Simulation summary

Crystal & Space group & Theory & m*_DOS (electrons) [mₑ] & CB effective density of states at 300 K [per cm³] & Energy offset of the second conduction band from the first [eV] & mh* [mₑ] & Hole density-of-states effective mass [mₑ] & Valence band effective density of states Nv at 300 K [per cm³] \\
\hline
ZnSeO4 & #63 & r²SCAN & 0.39 & 6.2e+18 & 1.87 & 2.1 & 3.1 & 1.4e+20 \\
NH4(HF)4F & #88 & r2SCAN+rVV10 & 0.62 & 1.2e+19 & 2.96 & 34 & 33 & 4.8e+21 \\
Na2CdSnS4 & #82 & r2SCAN+rVV10 & 0.32 & 4.6e+18 & 1.70 & 0.99 & 0.98 & 2.4e+19 \\
K2Li2ThTe4 & #12 & r2SCAN+rVV10 & 1.7 & 5.5e+19 & 0.87 & 1.0 & 2.9 & 1.3e+20 \\